According to r2SCAN+rVV10, octafluorocyclobutane adsorbed on α-cristobalite SiO2(101) with 4.9 F per nm² (coverage 0.61 per nm², intact) has a deformation energy of the surface of 0.00 eV, a molecular deformation energy on adsorption of 0.01 eV, an interaction energy of the deformed adsorbate and surface of -0.42 eV and an E_ads,nl (nonlocal dispersion part of the adsorption energy) of -0.28 eV.
At the r2SCAN+rVV10 level, EtSH adsorbed on GaN(0001), with three Cl for every four top Ga atoms (coverage 0.95 per nm², intact) (remark: the slab has an unscreened polarization field) shows a deformation energy of the surface of 0.00 eV, a molecular deformation energy on adsorption of 0.03 eV, an interaction energy of the deformed adsorbate and surface of -0.31 eV and an E_ads,nl (nonlocal dispersion part of the adsorption energy) of -0.20 eV.
At the r2SCAN+rVV10 level, HCOOH on Si(111) whose top Si atoms each carry one Cl (coverage 0.87 per nm², intact) shows a deformation energy of the surface of 0.00 eV, a molecular deformation energy on adsorption of 0.00 eV, an interaction energy of the deformed adsorbate and surface of -0.23 eV, an E_ads,nl (nonlocal dispersion part of the adsorption energy) of -0.11 eV, a change in vibrational zero-point energy (ZPE) due to adsorption of 0.02 eV and a highest harmonic vibrational frequency of the adsorbate of 3649 1/cm.
At the r2SCAN+rVV10 level, AlMe2(OiPr) adsorbed on fluorinated rutile TiO2(110), with 5.2 terminal F and 5.2 bridging F per nm² (coverage 0.87 per nm², intact) (remark: the surface is metastable, as it has a lower form; at best metastable, as a reacted form is lower in r2SCAN+rVV10; a bond of the surface opens) shows a deformation energy of the surface of 3.25 eV, a molecular deformation energy on adsorption of 1.41 eV, an interaction energy of the deformed adsorbate and surface of -6.34 eV and an E_ads,nl (nonlocal dispersion part of the adsorption energy) of -0.50 eV.
At the r2SCAN+rVV10 level, RuCp2 adsorbed on Ge(110), with one H on each top Ge atom (coverage 0.74 per nm², intact) shows a deformation energy of the surface of 0.00 eV, a molecular deformation energy on adsorption of 0.00 eV, an interaction energy of the deformed adsorbate and surface of -0.40 eV and an E_ads,nl (nonlocal dispersion part of the adsorption energy) of -0.32 eV.
According to r2SCAN+rVV10, acetylacetone (enol) adsorbed on fluorinated monoclinic ZrO2(001), with 7.5 bridging F per nm² (coverage 0.93 per nm², intact) has a deformation energy of the surface of 0.28 eV, a molecular deformation energy on adsorption of 0.09 eV, an interaction energy of the deformed adsorbate and surface of -1.86 eV and an E_ads,nl (nonlocal dispersion part of the adsorption energy) of -0.45 eV.
According to r2SCAN+rVV10, B2H6 adsorbed on hydroxylated m-HfO2(001), 7.6 bridging OH nm⁻² (coverage 0.95 per nm², intact) (remark: at best metastable, as a reacted form is lower in r2SCAN+rVV10) has a deformation energy of the surface of 0.02 eV, a molecular deformation energy on adsorption of 0.01 eV, an interaction energy of the deformed adsorbate and surface of -0.46 eV and an E_ads,nl (nonlocal dispersion part of the adsorption energy) of -0.21 eV.